r2SCAN meta-GGA predicts that La8IrGa2 [C2/m] has a Fermi-level DOS projected onto La 5d orbitals (per eV per La atom) of 0.82, a Fermi-level DOS projected onto La 4f orbitals (per eV per La atom) of 0.10, a Fermi-level DOS projected onto Ir 5d orbitals (per eV per Ir atom) of 0.37, a Fermi-level DOS projected onto Ga 4s orbitals (per eV per Ga atom) of 0.020 and a Fermi-level DOS projected onto Ga 4p orbitals (per eV per Ga atom) of 0.20.